Simulation summary

Within GFN1-xTB (tight binding), neutral antisite selenium on the tungsten sublattice (Se_{W}) in a sheet of WSe2 (supercell of 36 atoms) is found to have a calculated largest energy gap near the Fermi level of 0.689 eV and a calculated E_gap (HOMO-LUMO) of 0.429 eV.